crystal & system & method & remark & result \\
\hline
(111) face of bare copper & ordered monolayer of the phosphonic acid C6H7O3P (R-PO(OH)2 → RPO3H* + ½ H2, R = phenyl), 5.21 molecules/nm², 2 per cell & r2SCAN+rVV10 on rev-vdW-DF2 geometries & not checked against measurements & monolayer formation energy per molecule from the uncoated substrate and the vapor (negative values favorable) -1.56 eV; work function of the unfunctionalized surface 4.95 eV \\
bare (0001)-oriented α-Al$_2$O$_3$ substrate & ordered monolayer of the sulfonic acid C6H6O3S (R-SO3H → RSO3* + H*, R = phenyl, H* on a surface anion), 3.41 molecules/nm², 2 per cell & r2SCAN+rVV10 on rev-vdW-DF2 geometries & not checked against measurements & monolayer formation energy per molecule from the uncoated substrate and the vapor (negative values favorable) -3.21 eV \\